First-principles data

| Compound | Case | Method | Remark | log10 permeability in mol/(m s Pa) at 200 °C (dilute-gas limit, median of 5 cells) | log10 permeability in mol/(m s Pa) at 400 °C (dilute-gas limit, median of 5 cells) | log10 permeability in mol/(m s Pa) at 900 °C (dilute-gas limit, median of 5 cells) |
|---|---|---|---|---|---|---|
| amorphous SiO₂ (low density) | one NH3 molecule | transition-state theory on r²SCAN on r²SCAN+rVV10 geometries | not checked against measurements; the glass is a bond-switching model; uncertain by an order of magnitude or more; a real film may be far more permeable; in some cells the top is approximate, as no saddle converged, or what the saddle joins is unconfirmed, or a lower path may be missing, or one of the path's saddles is unconfirmed, so the barrier may be too low | -15.5 | -15.1 | -14.6 |